{"compound": "Hf3Zr3Ir4Cu2", "space_group": "C2/m", "method": "DFT (r2SCAN)", "average nearest-neighbor distance around Zr (CN = 8) [Å]": 2.826, "average nearest-neighbor distance around Hf (CN = 8) [Å]": 2.826}